DFT results

Ta2W2C3N (space group Fmm2)
functional: DFT (PBE)
energy of mixing from TaWN2 and TaWC2 in the Pmm2 structure: -128.9 meV/atom